the Y-Zr-Ni compound YZr₂Ni (space group P4mm) was studied in GGA-PBEsol, where its Debye temperature from elastic constants equals 287.4 K.

lithium strontium bromide (Li₂SrBr₄) (space group C2/m) was studied in GGA-PBEsol, where its Debye temperature from elastic constants equals 130.8 K.

Within GGA-PBEsol, platinum indium silicide (PtInSi) (space group F4̄3m) is found to have a Debye temperature from elastic constants of 169.8 K.

Within GGA-PBEsol, lanthanum rhodium phosphide (LaRhP) (space group P6̄m2) is found to have a Debye temperature from elastic constants of 272.4 K.

Within HSE06, ZnSiN2 (space group I-42d) is found to have a Debye temperature from elastic constants of 777.9 K.

MgScTiCSn (space group Pmmm) was studied in HSE06, where its Debye temperature from elastic constants equals 544.0 K.

Within GGA-PBEsol, lanthanum rhodium telluride (La₂RhTe) (space group R3̄m) is found to have a Debye temperature from elastic constants of 209.8 K.

Sc2Ni2Ga (space group Immm) was studied in GGA-PBEsol, where its Debye temperature from elastic constants equals 360.6 K.

Within GGA-PBEsol, the Mg-Sc-Pt compound MgScPt (space group I4mm) is found to have a Debye temperature from elastic constants of 271.2 K.

lutetium aluminum indium oxide (Lu₂AlInO₆) (space group P2₁/c) was studied in GGA-PBEsol, where its Debye temperature from elastic constants equals 452.5 K.

Within GGA-PBEsol, CuGaC₄PN₃ (space group R3m) is found to have a Debye temperature from elastic constants of 167.4 K.

CsRb₂SbF₆ (space group R3) was studied in GGA-PBEsol, where its Debye temperature from elastic constants equals 159.4 K.

Within GGA-PBEsol, silver hafnium selenide (Ag₂HfSe₃) (space group Imm2) is found to have a Debye temperature from elastic constants of 126.9 K.

Bi₂ScO₄F (space group C2/m) was studied in GGA-PBEsol, where its Debye temperature from elastic constants equals 305.6 K.

HgSO₄ (space group Pmn2₁) was studied in GGA-PBEsol, where its Debye temperature from elastic constants equals 253.3 K.

V2MnRu2Ir (space group I4/mmm) was studied in PET-OMat-S (machine-learned potential) (remark: not the ground state), where its Debye temperature from elastic constants equals 354.9 K.